monoclinic strontium palladium nickel arsenide (Sr₂PdNiAs₄) (space group Pm) by BLYP (remark: doubtful: the average over energy may be far from the value at the Fermi level itself, and can even change the other way) => electronic DOS in a window of about ±0.4 eV centered on the Fermi energy 0.396 states/eV per atom
orthorhombic hafnium platinum germanide (HfPtGe) (space group Pnma), (001) surface plane, 19.1 Å thick layer by r2SCAN => vacuum work function 4.2 eV
HfCoSi (space group Pnma), neutral Hf-on-Co antisite, 24-atom cell by HSE06 => electronic DOS in a window of about ±0.4 eV centered on the Fermi energy 0.431 states/eV per atom
tetragonal MgAu₁₄Cu intermetallic (space group P4/mmm), substitutional Zn impurity at the Au site (site 4 of 5), 1 out of 28 by r²SCAN+SOC (remark: doubtful: it includes the strain energy of another functional's geometry) => ΔE_sub -0.3 eV
gallium arsenide (GaAs) by r²SCAN+D3(BJ)-ATM => theoretical maximum gap around the Fermi energy 1.053 eV, theoretical occupied-unoccupied gap 1.053 eV [measured: band gap = 1.42 eV (cubic, direct)]
monoclinic GeSb₂Se₄ (space group Cm) by HSE03 => theoretical E_gap 0.3 eV
rhombohedral magnesium chromium vanadium sulfide (MgCr₃VS₈) (space group R3m), substitutional Ti impurity at the Cr site, 1 out of 6 by r2SCAN => theoretical maximum gap around the Fermi energy 0.565 eV, theoretical occupied-unoccupied gap 0.565 eV
LaGe5 (space group Immm), Al substituting for Ge (10-fold site), 1 in 20 by r2SCAN => a-axis length 3.960 angstrom, b lattice parameter 6.364 angstrom, c-axis lattice parameter 10.05 angstrom, average bond length at the dopant site (10 nearest neighbors) 2.954 angstrom, per-atom volume change ΔV/V0 -0.344 %
monoclinic SrCa₄Ag₂ intermetallic (space group P2₁/m), (100) surface plane, 7.7 Å thick layer by PBEsol => γ_surf 0.6 J/m²
orthorhombic titanium niobium silicide (Ti₂NbSi₆) (space group C222), neutral missing Si atom (14-fold site), periodic cell with 36 atoms by r2SCAN => average outward movement of the atoms coordinating the defect site 0.001 angstrom, maximum displacement of a host atom from its unrelaxed position 0.141 angstrom
LiZnCl3 (space group C2/m), sheet, 2 layers by r²SCAN+D3(BJ) => theoretical E_gap 5.2 eV
trigonal Pt₅S₅Se₄Te (space group P3m1) by rev-vdW-DF2 => electronic DOS in a window of about ±0.4 eV centered on the Fermi energy 0.252 states/eV per atom
cubic Ra₂Sn intermetallic (space group Fm3̄m), (111) surface plane, 4.9 Å thick layer by HSE06 => γ_surf 0.3 J/m²
rhombohedral Hf₆NO (space group R3̄) by SevenNet-l3i5 (machine-learned potential) => volume per atom 17 Å^3/atom
K2BaMo2O8 (space group R-3m), Nb substituting for Mo, 1 in 4 by SCAN+rVV10 => net spin magnetization integrated over the cell 1 μ_B, maximum atom-resolved spin moment 0.272 μ_B
trigonal thallium cobalt bismuth chloride (TlCoBiCl₆) (space group P312), (112̄0) surface plane, 10.0 Å thick layer by PBEsol => IP 5.5 eV